Compound  Functional  Energy per unit interface area [J m⁻²]
NiSi2/c-BN(001)  r2SCAN meta-GGA  3.16
HfSi2/O-terminated diamond(001)  r2SCAN meta-GGA  -5.90
Ti3Cu4/AlP(110)  r2SCAN meta-GGA  0.29
Bi/AlSb(001)  r2SCAN meta-GGA  0.54
Hf2Cu/Si(111)  r2SCAN meta-GGA  -0.16
Rh/ZnSe(110)  r2SCAN meta-GGA  1.27
ScNi2Ga/AlSb(110)  r2SCAN meta-GGA  0.02
TiGe2/β-Ga2O3(010)  r2SCAN meta-GGA  -0.16
Ru2Si/ZnO(000-1)  r2SCAN meta-GGA  -0.30
TiSi/AlGaN2(10-10)  r2SCAN meta-GGA  0.76
LaRh2 on AlGaN2(10-10)  r2SCAN meta-GGA  0.96
ZrIr2/GaN(0001)  r2SCAN meta-GGA  1.09
Pd2B/InAlAs2(001)  r2SCAN meta-GGA  0.48
Ni2Ge/diamond(001)  r2SCAN meta-GGA  3.59
TaB2/AlGaSb2(001)  r2SCAN meta-GGA  1.42
VSi2 on CdZnTe2(001)  r2SCAN meta-GGA  1.51
AuGa2/Ge(001)  r2SCAN meta-GGA  0.64
V2C/F-terminated diamond(110)  r2SCAN meta-GGA  -3.28
Ca2In on Ga2AsP(110)  r2SCAN meta-GGA  -0.89
In on AlGaAs2(110)  r2SCAN meta-GGA  0.25
TaCr2/ZnTe(001)  r2SCAN meta-GGA  1.27
NbGa3/InGaAs2(001)  r2SCAN meta-GGA  0.85
RhSi/Si(001), with interfacial S  r2SCAN meta-GGA  1.20
YPt2 on ZnSe(110)  r2SCAN meta-GGA  -0.12
NiAs/6H-SiC(0001)  r2SCAN meta-GGA  1.31
TiB2/α-Ga2O3(0001)  r2SCAN meta-GGA  -1.69
TaRu/AlN(000-1)  r2SCAN meta-GGA  2.04
Au3Cu on ZnSe(110)  r2SCAN meta-GGA  0.93
PtTe/ZnS(110)  r2SCAN meta-GGA  1.06
ScGe/GaN(000-1)  r2SCAN meta-GGA  0.27
PtCoO2 on 4H-SiC(000-1)  r2SCAN meta-GGA  -2.64
Re/diamond(001)  r2SCAN meta-GGA  4.26